{"formula": "GeSiSe3", "sg": "C2/m, monoclinic", "case": "germanium-on-silicon antisite defect", "xc": "DFT-HSE06", "(-2/0) charge transition level above the VBM [eV]": 1.18, "(-2/0) charge transition level below the CBM [eV]": 0.36}
{"formula": "Si2ON2", "sg": "Cmc21", "case": "Cl on N's site", "xc": "r2SCAN with HSE06 band edges", "(0/+2) charge transition level above the VBM [eV]": 2.70, "(0/+2) charge transition level below the CBM [eV]": 3.91, "(-1/0) charge transition level above the VBM [eV]": 4.09, "(-1/0) charge transition level below the CBM [eV]": 2.52, "(-2/-1) charge transition level above the VBM [eV]": 4.58, "(-2/-1) charge transition level below the CBM [eV]": 2.03}
{"formula": "ordered Mg0.125Cd0.875Te", "sg": "F-43m, cubic", "case": "substitutional aluminum on the magnesium site", "xc": "r2SCAN+rVV10 with HSE06 band edges", "(0/+1) charge transition level above the VBM [eV]": 1.74, "(0/+1) charge transition level below the CBM [eV]": 0.02}
{"formula": "Y(BH4)3", "sg": "Fm-3c, cubic", "case": "substitutional germanium on the boron site", "xc": "r2SCAN with HSE06 band edges", "(0/+1) charge transition level above the VBM [eV]": 4.69, "(0/+1) charge transition level below the CBM [eV]": 1.20, "(-1/0) charge transition level above the VBM [eV]": 4.70, "(-1/0) charge transition level below the CBM [eV]": 1.19}
{"formula": "Mg4P6N12S", "sg": "I-43m, cubic", "case": "substitutional silicon on the nitrogen site", "xc": "DFT-HSE06", "(+2/+3) charge transition level above the VBM [eV]": 0.68, "(+2/+3) charge transition level below the CBM [eV]": 5.67, "(+1/+2) charge transition level above the VBM [eV]": 1.12, "(+1/+2) charge transition level below the CBM [eV]": 5.23, "(0/+1) charge transition level above the VBM [eV]": 3.33, "(0/+1) charge transition level below the CBM [eV]": 3.02}
{"formula": "bismuth tin sulfide Bi4SnS7", "sg": "P-3m1, trigonal", "case": "bismuth-site vacancy, 2d (1/3, 2/3, z) with z = 0.16", "xc": "DFT-HSE06", "(-3/+1) charge transition level above the VBM [eV]": 0.52, "(-3/+1) charge transition level below the CBM [eV]": 0.56}
{"formula": "Sr2NF", "sg": "Fd-3m", "case": "S on F's site", "xc": "r2SCAN with HSE06 band edges", "remark": "further charges may be stable", "(-1/0) charge transition level above the VBM [eV]": 0.79, "(-1/0) charge transition level below the CBM [eV]": 1.66}
{"formula": "BaSr2GaO4F", "sg": "I4/mcm, tetragonal", "case": "oxygen-site vacancy", "xc": "DFT-HSE06", "remark": "further charges may be stable", "(+1/+2) charge transition level above the VBM [eV]": 2.43, "(+1/+2) charge transition level below the CBM [eV]": 3.30, "(0/+1) charge transition level above the VBM [eV]": 2.82, "(0/+1) charge transition level below the CBM [eV]": 2.91}
{"formula": "yttrium gallium garnet (Y3Ga5O12)", "case": "oxygen interstitial", "xc": "r2SCAN with HSE06 band edges", "remark": "further charges may be stable", "(+1/+2) charge transition level above the VBM [eV]": 0.30, "(+1/+2) charge transition level below the CBM [eV]": 5.05, "(0/+1) charge transition level above the VBM [eV]": 1.21, "(0/+1) charge transition level below the CBM [eV]": 4.14, "(-2/0) charge transition level above the VBM [eV]": 3.40, "(-2/0) charge transition level below the CBM [eV]": 1.95}
{"formula": "cesium praseodymium sulfide CsPrS2", "sg": "R-3m, rhombohedral", "case": "substitutional zirconium on the praseodymium site", "xc": "r2SCAN+rVV10 with HSE06 band edges", "remark": "further charges may be stable; 4f levels left out", "(0/+1) charge transition level above the VBM [eV]": 2.67, "(0/+1) charge transition level below the CBM [eV]": 0.34}
{"formula": "lead titanium oxide Pb2Ti3O8", "sg": "C2/m, monoclinic", "case": "titanium interstitial", "xc": "DD-RSH-CAM", "(+3/+4) charge transition level above the VBM [eV]": 2.10, "(+3/+4) charge transition level below the CBM [eV]": 1.57}
{"formula": "barium calcium palladium oxide Ba2CaPd3O6", "sg": "Fmmm, orthorhombic", "case": "oxygen interstitial", "xc": "DFT-HSE06", "remark": "further charges may be stable", "(-1/0) charge transition level above the VBM [eV]": 1.10, "(-1/0) charge transition level below the CBM [eV]": 1.96, "(-2/-1) charge transition level above the VBM [eV]": 1.79, "(-2/-1) charge transition level below the CBM [eV]": 1.27}